Computed values

Formula & Space group & Method & Incompressibility [GPa] \\
\hline
Ta4C3N & Pm-3m & DFT (r2SCAN) & 344 \\